First-principles data

formula & symmetry & system & functional & remark & formation enthalpy [eV] \\
\hline
ordered Sn$_{0.2}$Ge$_{0.2}$Si$_{0.6}$ & C2/m, #12 & neutral tin vacancy, 30-atom cell, μ$_{i}$ = μ$_{i}$(pure element) & AM05 & doubtful: it includes the strain energy of another functional's geometry & 1.36 \\
Mn4 Nb1 W1 & F$\bar{4}$3m & neutral Nb-on-W antisite, 24-site supercell, all Δμ = 0 relative to the elemental phases & hybrid DFT (HSE06) & doubtful: it includes the strain energy of another functional's geometry & -1.48 \\
Cu$_{9}$ZnGa$_{2}$ & P4/mmm, #123 & neutral copper on the gallium site, 48-atom cell, μ$_{i}$ = μ$_{i}$(pure element) & DFT (PBEsol) & - & 0.42 \\
AsP3 & R3 & neutral P interstitial, 36-atom cell, P-rich & DFT (PBEsol) & - & 1.68 \\
ordered Cd$_{0.125}$Zn$_{0.875}$Se$_{0.125}$Te$_{0.875}$ & Pm, #6 & neutral zinc self-interstitial, 32-atom cell, μ$_{i}$ = μ$_{i}$(pure element) & hybrid DFT (HSE06) & doubtful: it includes the strain energy of another functional's geometry & 2.27 \\
ZnIn$_{2}$ & Fm$\bar{3}$m, #225 & neutral oxygen interstitial, 24-atom simulation cell, Zn-rich chemical potentials & DFT (LDA) & doubtful: it includes the strain energy of another functional's geometry & -2.04 \\
Sc$_{4}$AuSeS$_{2}$ & P2/m, #10 & neutral nitrogen interstitial, 32-atom cell, μ$_{i}$ = μ$_{i}$(pure element) & hybrid DFT (HSE06) & doubtful: it includes the strain energy of another functional's geometry & -0.29 \\
NbW$_{2}$Mo$_{8}$ & C2/m, #12 & neutral carbon interstitial, 33-atom cell, μ$_{i}$ = μ$_{i}$(pure element) & hybrid DFT (HSE06) & doubtful: it includes the strain energy of another functional's geometry & 1.11 \\
SrCu$_{2}$Al$_{3}$ & Cmcm, #63 & neutral boron interstitial, 24-atom cell, μ$_{i}$ = μ$_{i}$(pure element) & optB88-vdW & doubtful: it includes the strain energy of another functional's geometry & 1.23 \\
TaPd$_{9}$Zn$_{2}$ & P4/mmm, #123 & neutral tantalum on the zinc site, 48-atom cell, μ$_{i}$ = μ$_{i}$(pure element) & DFT (r2SCAN) & - & -1.29 \\
MnAu2Al & P63/mmc & neutral Al vacancy, 32-atom cell, from the pure elements & r2SCAN+rVV10 & doubtful & 1.60 \\
cubic perovskite SrSiO$_{3}$ & - & neutral fluorine interstitial, 40-atom cell, μ$_{i}$ = μ$_{i}$(pure element) & DFT (r2SCAN) & - & 3.41 \\
Mg$_{5}$Ag$_{6}$Al & C2/m, #12 & neutral magnesium vacancy (site 1 of 3), 24-atom cell, μ$_{i}$ = μ$_{i}$(pure element) & hybrid DFT (HSE06) & doubtful: it includes the strain energy of another functional's geometry & 1.26 \\
ordered Ga$_{0.75}$Al$_{0.25}$Se$_{0.625}$S$_{0.375}$ & P3m1, #156 & neutral hydrogen interstitial, 48-atom cell, μ$_{i}$ = μ$_{i}$(pure element) & DFT (LDA) & doubtful: it includes the strain energy of another functional's geometry & 1.19 \\
Rb$_{2}$AgCrCl$_{6}$ & Fm$\bar{3}$m, #225 & neutral silver vacancy, 40-atom cell, μ$_{i}$ = μ$_{i}$(pure element) & r2SCAN+rVV10 & - & 1.37 \\
ordered In$_{0.5}$Ga$_{0.5}$AlS$_{3}$ & C2/c, #15 & neutral indium vacancy, 40-atom cell, μ$_{i}$ = μ$_{i}$(pure element) & DFT (PBEsol) & - & 3.98 \\